Relaxed structures from a DFT study of Rh on Si's site at the perfect 60° dislocation in Si (Fd-3m)

They can include metastable forms and reference structures, such as a clean host or a free molecule. Learned potentials proposed many of the starting structures, and made any amorphous part.

The defect in the dipole's cell (RhSi575, charge +1), relaxed in r2SCAN:
576
Lattice="18.2425 -18.9558 -1.0481 21.6862 18.9558 0.6063 0 0 15.3992" pbc="T T T"
Si 23.819 -0.402 -0.184
Si 25.961 0.44 -0.195
Si 17.623 -2.758 -0.065
Si 19.83 -16.197 0.013
Si 22.113 -15.401 0.024
Si 20.044 -6.721 0.048
Si 22.255 -5.924 0.045
Si 15.473 -3.596 0.004
Si 22.098 -3.559 -0.038
Si 24.307 -2.74 -0.02
Si 15.485 -15.432 0.065
Si 15.636 -13.082 0.136
Si 22.275 -13.032 0.072
Si 17.842 -12.25 0.089
Si 24.548 -12.269 0.111
Si 17.888 -9.891 0.106
Si 24.59 -9.875 0.106
Si 20.099 -9.085 0.08
Si 13.497 -6.835 0.144
Si 26.833 -6.65 0.116
Si 15.639 -5.949 0.084
Si 29.099 -3.315 0.108
Si 11.299 -3.177 0.141
Si 13.538 -9.153 0.174
Si 26.846 -9.074 0.164
Si 29.084 -5.759 0.174
Si 31.587 -2.7 0.216
Si 11.34 -9.886 0.344
Si 10.894 -0.928 0.33
Si 32.258 -0.361 0.408
Si 9.128 -6.143 0.481
Si 38.816 -0.419 0.521
Si 34.519 0.394 0.507
Si 6.914 -6.788 0.607
Si 9.145 -3.858 0.591
Si 34.954 2.729 0.728
Si 4.997 -2.747 0.759
Si 30.795 3.836 0.896
Si 33.024 6.764 0.88
Si 5.44 -0.411 0.971
Si 7.713 0.313 1.038
Si 1.16 0.415 0.979
Si 30.81 6.121 1.006
Si 29.052 0.903 1.145
Si 8.403 2.623 1.134
Si 28.597 9.862 1.143
Si 28.643 3.151 1.342
Si 10.844 3.297 1.341
Si 10.842 5.752 1.294
Si 26.438 6.814 1.34
Si 13.085 9.074 1.307
Si 26.397 9.132 1.311
Si 15.374 12.315 1.338
Si 17.673 5.921 1.431
Si 24.294 5.935 1.398
Si 13.094 6.645 1.357
Si 19.887 6.713 1.432
Si 19.834 9.076 1.401
Si 15.333 9.899 1.356
Si 22.047 9.878 1.378
Si 22.096 12.238 1.397
Si 17.664 13.033 1.409
Si 24.303 13.066 1.351
Si 24.464 15.418 1.424
Si 15.621 2.731 1.494
Si 22.308 2.748 1.543
Si 17.829 3.554 1.514
Si 24.46 3.582 1.477
Si 17.882 15.392 1.488
Si 20.156 16.194 1.49
Si 13.974 -0.453 1.673
Si 20.535 -0.41 1.725
Si 16.112 0.393 1.661
Si 22.714 0.405 1.732
Si 27.187 -0.298 1.751
Si 18.759 -15.399 1.948
Si 18.75 -3.566 1.877
Si 25.544 -3.498 1.933
Si 14.373 -2.804 1.922
Si 20.935 -2.759 1.865
Si 16.523 -16.237 1.971
Si 18.929 -13.039 2.004
Si 21.167 -12.238 1.997
Si 21.217 -9.869 2.005
Si 16.793 -9.098 2.036
Si 23.455 -9.079 2.021
Si 16.734 -6.744 2.01
Si 23.415 -6.699 1.982
Si 18.918 -5.927 1.965
Si 25.649 -5.883 2.017
Si 12.362 -3.908 2.047
Si 27.792 -2.612 1.98
Si 14.574 -12.265 2.068
Si 14.609 -9.928 2.096
Si 27.973 -9.917 2.107
Si 30.227 -6.613 2.124
Si 12.434 -6.19 2.121
Si 32.52 -5.876 2.235
Si 32.655 -3.495 2.23
Si 31.184 0.678 2.242
Si 10.236 -9.167 2.306
Si 35.001 -2.76 2.347
Si 10.229 -6.867 2.368
Si 35.507 -0.429 2.436
Si 8.128 -2.95 2.549
Si 37.776 0.381 2.459
Si 5.866 -5.968 2.555
Si 5.943 -3.641 2.655
Si 33.957 3.608 2.668
Si 10.848 -0.896 2.776
Si 31.758 2.912 2.751
Si 34.055 5.938 2.776
Si 2.201 -0.396 2.906
Si 4.486 0.407 2.94
Si 8.57 -0.668 2.96
Si 4.958 2.745 2.998
Si 29.716 6.821 2.98
Si 29.697 9.124 3.041
Si 7.303 3.468 3.061
Si 7.421 5.86 3.093
Si 27.55 6.041 3.246
Si 9.709 6.604 3.196
Si 11.961 9.91 3.216
Si 25.309 9.932 3.229
Si 12.15 2.63 3.321
Si 14.284 5.885 3.302
Si 16.515 6.708 3.338
Si 23.19 6.727 3.321
Si 16.474 9.095 3.296
Si 23.135 9.082 3.297
Si 18.718 9.865 3.324
Si 18.77 12.233 3.333
Si 25.345 12.258 3.263
Si 21.013 13.03 3.332
Si 25.559 2.793 3.419
Si 14.396 3.501 3.382
Si 21.175 3.559 3.448
Si 27.649 3.715 3.373
Si 21.004 5.919 3.364
Si 21.21 15.389 3.408
Si 23.449 16.222 3.38
Si 12.69 0.31 3.501
Si 18.99 2.752 3.461
Si 17.218 -0.42 3.627
Si 19.382 0.404 3.62
Si 23.924 -0.391 3.679
Si 26.094 0.484 3.68
Si 15.482 -3.601 3.848
Si 22.105 -3.553 3.809
Si 17.629 -2.764 3.79
Si 24.323 -2.739 3.829
Si 19.823 -16.197 3.863
Si 15.465 -15.435 3.902
Si 22.105 -15.395 3.873
Si 22.272 -13.028 3.921
Si 17.839 -12.253 3.936
Si 20.098 -9.085 3.928
Si 20.046 -6.719 3.894
Si 15.637 -5.956 3.939
Si 22.259 -5.921 3.893
Si 11.221 -2.997 3.855
Si 15.629 -13.08 3.974
Si 24.545 -12.265 3.958
Si 17.886 -9.892 3.954
Si 24.591 -9.872 3.954
Si 26.846 -9.073 4.012
Si 13.51 -6.876 4.049
Si 26.836 -6.648 3.964
Si 29.088 -5.761 4.021
Si 29.079 -3.312 3.965
Si 13.541 -9.186 4.053
Si 11.336 -9.912 4.199
Si 31.506 -2.644 4.156
Si 32.062 -0.312 4.201
Si 9.137 -6.099 4.319
Si 34.407 0.404 4.325
Si 9.138 -3.8 4.415
Si 38.81 -0.429 4.371
Si 6.925 -6.764 4.45
Si 5.024 -2.748 4.627
Si 34.924 2.729 4.563
Si 33.013 6.734 4.738
Si 1.137 0.418 4.822
Si 30.806 3.763 4.762
Si 5.542 -0.422 4.863
Si 30.802 6.064 4.863
Si 7.884 0.292 4.977
Si 8.436 2.628 4.995
Si 28.602 9.882 4.989
Si 10.847 5.752 5.148
Si 26.427 6.851 5.136
Si 26.394 9.162 5.132
Si 10.858 3.302 5.199
Si 24.295 5.941 5.242
Si 13.097 6.642 5.208
Si 13.086 9.067 5.161
Si 15.342 9.866 5.222
Si 22.046 9.878 5.229
Si 15.391 12.256 5.217
Si 24.309 13.062 5.212
Si 15.61 2.73 5.341
Si 28.719 2.97 5.328
Si 24.45 3.586 5.331
Si 17.668 5.919 5.28
Si 19.884 6.71 5.285
Si 19.833 9.075 5.253
Si 22.097 12.239 5.251
Si 17.665 13.018 5.262
Si 17.837 15.383 5.319
Si 24.483 15.417 5.293
Si 20.122 16.185 5.33
Si 22.3 2.754 5.386
Si 17.824 3.549 5.363
Si 13.842 -0.499 5.495
Si 16.008 0.381 5.496
Si 22.711 0.41 5.546
Si 20.545 -0.41 5.554
Si 18.753 -3.57 5.728
Si 20.936 -2.759 5.711
Si 27.243 -0.323 5.677
Si 16.504 -16.236 5.815
Si 18.748 -15.404 5.796
Si 21.163 -12.242 5.848
Si 23.412 -6.704 5.832
Si 18.925 -5.929 5.814
Si 12.289 -3.741 5.81
Si 25.536 -3.509 5.788
Si 14.375 -2.808 5.76
Si 27.785 -2.641 5.846
Si 18.923 -13.043 5.854
Si 14.591 -12.28 5.924
Si 21.214 -9.873 5.855
Si 16.798 -9.098 5.886
Si 23.452 -9.085 5.87
Si 16.742 -6.742 5.86
Si 12.386 -6.066 5.937
Si 25.647 -5.891 5.868
Si 14.626 -9.954 5.956
Si 27.972 -9.914 5.957
Si 30.224 -6.611 5.976
Si 10.24 -9.152 6.147
Si 32.515 -5.871 6.082
Si 32.637 -3.484 6.111
Si 10.22 -6.848 6.207
Si 34.983 -2.759 6.194
Si 31.369 0.637 6.224
Si 35.462 -0.422 6.25
Si 37.75 0.382 6.289
Si 5.883 -5.962 6.41
Si 8.191 -2.951 6.423
Si 29.091 0.869 6.413
Si 5.989 -3.632 6.519
Si 33.998 3.614 6.535
Si 31.813 2.919 6.633
Si 34.071 5.94 6.633
Si 2.174 -0.393 6.733
Si 4.442 0.417 6.749
Si 4.954 2.749 6.838
Si 29.713 6.827 6.82
Si 8.773 -0.726 6.917
Si 7.301 3.482 6.901
Si 7.419 5.869 6.937
Si 29.704 9.131 6.881
Si 9.708 6.609 7.044
Si 27.579 3.88 7.138
Si 27.503 6.163 7.063
Si 23.139 9.084 7.148
Si 11.961 9.91 7.066
Si 25.325 9.907 7.089
Si 25.363 12.245 7.119
Si 12.152 2.597 7.18
Si 14.392 3.489 7.236
Si 14.281 5.874 7.156
Si 21.011 5.918 7.215
Si 16.515 6.692 7.195
Si 23.197 6.729 7.172
Si 16.477 9.071 7.157
Si 18.715 9.86 7.177
Si 18.767 12.228 7.188
Si 21.007 13.027 7.183
Si 21.184 15.387 7.246
Si 23.422 16.225 7.22
Si 18.991 2.755 7.311
Si 25.56 2.79 7.257
Si 21.179 3.556 7.301
Si 17.217 -0.415 7.443
Si 12.753 0.283 7.424
Si 23.814 -0.403 7.513
Si 19.393 0.405 7.451
Si 25.955 0.44 7.503
Si 17.622 -2.759 7.634
Si 19.822 -16.201 7.711
Si 22.108 -15.403 7.722
Si 20.042 -6.723 7.746
Si 22.253 -5.926 7.742
Si 15.472 -3.597 7.703
Si 22.092 -3.56 7.657
Si 24.3 -2.741 7.671
Si 15.478 -15.437 7.767
Si 15.634 -13.086 7.836
Si 22.273 -13.034 7.771
Si 17.839 -12.253 7.788
Si 24.546 -12.27 7.81
Si 17.886 -9.893 7.806
Si 24.591 -9.875 7.805
Si 20.097 -9.087 7.779
Si 13.496 -6.837 7.844
Si 26.837 -6.649 7.815
Si 15.638 -5.95 7.783
Si 29.084 -3.306 7.831
Si 11.299 -3.177 7.841
Si 13.537 -9.156 7.874
Si 26.847 -9.074 7.863
Si 29.09 -5.759 7.878
Si 11.338 -9.891 8.045
Si 10.895 -0.929 8.03
Si 31.53 -2.64 8.051
Si 32.232 -0.338 8.149
Si 9.128 -6.144 8.181
Si 38.797 -0.425 8.215
Si 34.506 0.389 8.221
Si 6.915 -6.79 8.306
Si 9.146 -3.858 8.291
Si 34.945 2.724 8.431
Si 4.996 -2.747 8.459
Si 30.8 3.809 8.603
Si 33.024 6.757 8.582
Si 5.441 -0.411 8.669
Si 7.714 0.312 8.738
Si 1.147 0.411 8.675
Si 30.813 6.101 8.709
Si 8.403 2.622 8.832
Si 28.598 9.859 8.84
Si 29.048 0.89 8.862
Si 28.641 3.141 9.044
Si 10.843 3.294 9.04
Si 10.841 5.747 8.993
Si 26.439 6.812 9.038
Si 13.084 9.065 9.011
Si 26.397 9.131 9.01
Si 17.672 5.923 9.135
Si 24.294 5.934 9.098
Si 13.093 6.639 9.057
Si 19.886 6.713 9.133
Si 19.832 9.078 9.104
Si 15.34 9.867 9.071
Si 22.045 9.879 9.079
Si 22.094 12.239 9.099
Si 15.386 12.259 9.066
Si 17.66 13.022 9.114
Si 24.302 13.066 9.051
Si 24.463 15.418 9.123
Si 15.621 2.73 9.194
Si 22.307 2.748 9.242
Si 17.828 3.554 9.216
Si 24.46 3.581 9.176
Si 17.823 15.39 9.174
Si 20.114 16.188 9.18
Si 13.975 -0.453 9.372
Si 20.532 -0.41 9.423
Si 16.113 0.393 9.361
Si 22.711 0.405 9.431
Si 27.169 -0.3 9.45
Si 18.756 -15.401 9.647
Si 18.748 -3.567 9.575
Si 25.517 -3.504 9.626
Si 14.374 -2.804 9.622
Si 20.933 -2.759 9.562
Si 16.52 -16.24 9.673
Si 18.928 -13.04 9.703
Si 21.166 -12.239 9.696
Si 21.215 -9.871 9.704
Si 16.791 -9.101 9.735
Si 23.453 -9.082 9.719
Si 16.733 -6.746 9.709
Si 23.41 -6.702 9.679
Si 18.918 -5.928 9.663
Si 25.642 -5.887 9.713
Si 12.362 -3.908 9.747
Si 27.748 -2.615 9.675
Si 14.572 -12.27 9.769
Si 14.608 -9.932 9.796
Si 27.971 -9.919 9.807
Si 30.22 -6.617 9.829
Si 12.434 -6.19 9.821
Si 32.512 -5.881 9.936
Si 10.236 -9.168 10.005
Si 32.629 -3.501 10.011
Si 31.175 0.663 9.989
Si 10.229 -6.867 10.068
Si 34.981 -2.764 10.065
Si 35.504 -0.436 10.144
Si 8.129 -2.95 10.248
Si 37.773 0.378 10.159
Si 5.866 -5.968 10.252
Si 5.944 -3.641 10.352
Si 33.953 3.595 10.378
Si 10.849 -0.896 10.475
Si 31.751 2.9 10.479
Si 34.052 5.929 10.48
Si 2.198 -0.397 10.598
Si 4.484 0.406 10.636
Si 8.571 -0.668 10.659
Si 4.957 2.744 10.694
Si 29.717 6.818 10.677
Si 29.698 9.122 10.738
Si 7.302 3.467 10.759
Si 7.42 5.858 10.791
Si 27.55 6.04 10.945
Si 9.708 6.602 10.895
Si 11.958 9.906 10.916
Si 25.309 9.932 10.928
Si 12.15 2.629 11.021
Si 14.284 5.884 11.004
Si 16.515 6.707 11.049
Si 23.19 6.726 11.021
Si 16.473 9.093 11.014
Si 23.135 9.082 10.997
Si 18.717 9.867 11.028
Si 18.767 12.236 11.041
Si 25.345 12.258 10.962
Si 21.01 13.031 11.034
Si 25.557 2.792 11.12
Si 14.396 3.5 11.083
Si 21.175 3.559 11.148
Si 27.648 3.715 11.073
Si 21.004 5.918 11.064
Si 21.192 15.392 11.093
Si 23.438 16.222 11.074
Si 12.691 0.31 11.201
Si 18.99 2.752 11.162
Si 17.218 -0.42 11.328
Si 19.382 0.404 11.321
Si 23.918 -0.391 11.379
Si 26.087 0.483 11.382
Si 15.483 -3.601 11.548
Si 22.098 -3.553 11.509
Si 17.631 -2.764 11.491
Si 24.313 -2.74 11.529
Si 19.828 -16.195 11.561
Si 15.468 -15.436 11.606
Si 22.108 -15.394 11.57
Si 22.272 -13.028 11.619
Si 17.839 -12.253 11.636
Si 20.098 -9.085 11.627
Si 20.044 -6.72 11.593
Si 15.638 -5.956 11.639
Si 22.257 -5.922 11.592
Si 29.024 -3.322 11.647
Si 11.221 -2.997 11.555
Si 15.629 -13.081 11.675
Si 24.544 -12.267 11.657
Si 17.886 -9.892 11.654
Si 24.587 -9.875 11.653
Si 26.842 -9.077 11.711
Si 13.51 -6.875 11.749
Si 26.823 -6.655 11.661
Si 29.068 -5.766 11.72
Si 13.542 -9.186 11.753
Si 11.336 -9.911 11.899
Si 31.428 -2.718 11.943
Si 9.137 -6.098 12.018
Si 32.092 -0.354 11.957
Si 34.426 0.386 12.047
Si 6.924 -6.762 12.148
Si 9.138 -3.799 12.115
Si 38.821 -0.426 12.07
Si 5.021 -2.748 12.323
Si 34.928 2.719 12.27
Si 33.013 6.736 12.438
Si 1.145 0.419 12.517
Si 30.8 3.774 12.473
Si 5.541 -0.423 12.559
Si 30.8 6.073 12.566
Si 7.883 0.291 12.675
Si 8.436 2.629 12.693
Si 28.601 9.885 12.685
Si 10.847 5.755 12.848
Si 26.426 6.852 12.834
Si 26.394 9.163 12.831
Si 10.858 3.304 12.899
Si 24.295 5.941 12.942
Si 13.098 6.646 12.909
Si 13.085 9.073 12.864
Si 15.333 9.891 12.935
Si 22.047 9.878 12.928
Si 22.097 12.24 12.949
Si 15.373 12.302 12.939
Si 24.309 13.063 12.911
Si 15.61 2.73 13.041
Si 28.715 2.973 13.029
Si 24.45 3.586 13.031
Si 17.67 5.917 12.984
Si 19.885 6.71 12.985
Si 19.834 9.076 12.953
Si 17.659 13.029 12.969
Si 17.833 15.389 13.035
Si 24.479 15.417 12.984
Si 20.126 16.191 13.031
Si 22.3 2.753 13.086
Si 17.825 3.547 13.065
Si 13.842 -0.499 13.196
Si 16.008 0.381 13.196
Si 22.711 0.409 13.249
Si 20.546 -0.411 13.256
Si 18.754 -3.57 13.429
Si 20.938 -2.759 13.414
Si 27.24 -0.327 13.374
Si 16.528 -16.218 13.515
Si 18.764 -15.392 13.496
Si 21.169 -12.237 13.547
Si 23.409 -6.704 13.532
Si 18.927 -5.929 13.515
Si 12.29 -3.74 13.509
Si 25.524 -3.51 13.488
Si 14.376 -2.808 13.46
Si 27.77 -2.648 13.546
Si 18.93 -13.035 13.553
Si 14.592 -12.278 13.623
Si 21.215 -9.869 13.555
Si 16.799 -9.096 13.586
Si 23.453 -9.083 13.57
Si 16.743 -6.741 13.56
Si 12.386 -6.065 13.637
Si 25.644 -5.891 13.569
Si 14.627 -9.952 13.656
Si 27.97 -9.911 13.656
Si 30.215 -6.599 13.67
Rh 32.73 -3.408 13.736
Si 10.239 -9.149 13.846
Si 32.466 -5.726 13.774
Si 10.22 -6.846 13.907
Si 35.042 -2.723 13.944
Si 31.372 0.654 13.926
Si 35.53 -0.411 13.96
Si 37.792 0.409 13.993
Si 5.883 -5.962 14.109
Si 8.189 -2.95 14.122
Si 29.09 0.869 14.101
Si 5.987 -3.631 14.216
Si 34 3.617 14.235
Si 31.813 2.933 14.339
Si 34.073 5.943 14.332
Si 2.177 -0.393 14.432
Si 4.445 0.417 14.448
Si 4.956 2.749 14.537
Si 29.708 6.841 14.518
Si 8.771 -0.725 14.616
Si 7.302 3.482 14.6
Si 7.419 5.87 14.637
Si 29.701 9.141 14.579
Si 9.707 6.611 14.743
Si 27.576 3.885 14.838
Si 27.502 6.167 14.762
Si 23.141 9.084 14.847
Si 11.958 9.917 14.765
Si 25.326 9.908 14.788
Si 25.363 12.246 14.817
Si 12.152 2.598 14.879
Si 14.392 3.49 14.936
Si 14.28 5.877 14.856
Si 21.012 5.917 14.915
Si 16.512 6.698 14.895
Si 23.198 6.73 14.871
Si 16.474 9.082 14.856
Si 18.716 9.863 14.876
Si 18.767 12.23 14.887
Si 21.008 13.026 14.882
Si 21.191 15.386 14.943
Si 23.428 16.225 14.916
Si 18.993 2.752 15.011
Si 25.56 2.79 14.958
Si 21.18 3.556 15.001
Si 17.217 -0.415 15.143
Si 12.752 0.284 15.124
Si 19.394 0.403 15.152
